DFT results

[PBE+D3(BJ)] Co5SbO12 in C2/m, under +2.25% shear between [010] and [001]: magnetic moment = 0.22 Bohr magnetons per atom
[PBE] Ni6MnS8 in Fm-3m: magnetic moment = 0.18 Bohr magnetons per atom
[PBE] WMn3Co4P4 in Pm, +2.25% (100) biaxial strain, out-of-plane dimension fixed: magnetic moment = 0.87 Bohr magnetons per atom
[PBE+rVV10L] LiV2O4 in P21/m, uniaxially strained by -4.5% along [001], zero transverse strain: magnetic moment = 0.43 Bohr magnetons per atom